Computed values

PBE run on Sc3Ga2AlN6 [Cm] (remark: without LO-TO splitting) finished: ω_max(Γ) = 723 cm-1
r2SCAN run on cubic Ca₃NAs, on the lattice of Ca3NP (remark: without LO-TO splitting) finished: ω_max(Γ) = 393 cm-1
PET-OMat-S (machine-learned potential) run on Au₄PbSnP₄ [Amm2, No. 38] (remark: without LO-TO splitting) finished: ω_max(Γ) = 485 cm-1
PBEsol run on LiBiO3 [C2/m] (remark: without LO-TO splitting) finished: ω_max(Γ) = 561 cm-1